## sodalite-type ZnO
r2SCAN results
length of lattice vector a: 5.593 Å